Task: estimate the optB86b-vdW result for Sb substituting for Sn (site 5 of 7) in Sn7Ge6Si3 (P3m1) (1 in 21).
Answer: DOS within ~0.4 eV of EF 0.209 states/eV per atom

Task: estimate the PBEsol result for Ag substituting for Pt (site 1 of 4) in Sc2Pt9Ni (P4/mmm) (1 in 18).
Answer: DOS within ~0.4 eV of EF 0.972 states/eV per atom and spin polarization near the Fermi level -5.90 %